First-principles data

compound & symmetry & system & functional & cleaving energy [J m⁻²] \\
\hline
Hg3B2O6 & R-3c & sheet, 2 layers & PET-OMAD-S+D3(BJ) (machine-learned potential) & 0.61 \\
Pb3SnO4 & Pm & 2D slab, 2 layers & PBE+D3(BJ) & 0.49 \\